Simulation summary

We ran r2SCAN on MgIn2N2 (R-3m) and found that its volume per atom is 15 Å³ per atom. We ran r2SCAN on Sc$_9$Sn$_2$N$_8$ (P$\bar{3}$m1) and found that its volume per atom is 13 Å³ per atom. When K2Sc6Te9 (P63/mcm) is calculated with r2SCAN+rVV10, the volume per atom is 31 Å³ per atom. When Sn$_3$Sb$_2$Te$_3$ (R3m) is calculated with r2SCAN+rVV10, the volume per atom is 32 Å³ per atom. We ran HSE06 on FeIn$_2$CrO$_6$ (Ibca) and found that its volume per atom is 12 Å³ per atom. When TlBaBiTeO$_6$ (P4/nmm) is calculated with r2SCAN, the volume per atom is 15 Å³ per atom. When Na$_{11}$Sb$_3$S$_{16}$ (P1) is calculated with r2SCAN, the volume per atom is 25 Å³ per atom. When Lu$_3$YN$_4$ (P6$_3$/mmc) is calculated with r2SCAN, the volume per atom is 16 Å³ per atom. We ran r2SCAN on YbTi$_8$O$_6$ (P2/m) and found that its volume per atom is 13 Å³ per atom. We ran r2SCAN on Ba4Ce4O11(O2) (Pm) and found that its volume per atom is 17 Å³ per atom. When Sr$_4$Sb$_2$O (I4mm) is calculated with r2SCAN, the volume per atom is 31 Å³ per atom. When Ba$_2$Sr$_2$ZrW$_3$O$_6$N$_6$ (Cc) is calculated with r2SCAN+rVV10, the volume per atom is 14 Å³ per atom. When Sm2MgPdO6 (P21/c) is calculated with r2SCAN, the volume per atom is 12 Å³ per atom. We ran r2SCAN on LiLuMg$_6$ (P$\bar{4}$3m) and found that its volume per atom is 23 Å³ per atom. We ran r2SCAN on MgMn$_2$Cr$_2$Te$_5$ (P6$_3$/mmc) and found that its volume per atom is 24 Å³ per atom. We ran r2SCAN on Ta$_4$Au$_4$C$_3$ (R$\bar{3}$m) and found that its volume per atom is 14 Å³ per atom.